Within B3LYP, Ag16Al8B8SeS31 (space group P1) is found to have a computed band gap with SOC of 3.32 eV, a theoretical density of 4.09 g/cm³ and an energy above the convex hull of competing phases of 89 meV atom⁻¹.
Within HSE06+D3, CdO16Pb15 (space group No. 8) is found to have a computed band gap with SOC of 2.80 eV, a theoretical density of 9.81 g/cm³ and an energy above the convex hull of competing phases of 42 meV atom⁻¹.